Computed values

DFT-r2SCAN predicts that Y3BS6 (#36) has an elastic modulus c11 of 139 GPa, an elastic modulus c12 of 41.7 GPa, an elastic modulus c13 of 50.1 GPa, an elastic modulus c22 of 113 GPa, an elastic modulus c23 of 35.5 GPa and an elastic modulus c33 of 138 GPa.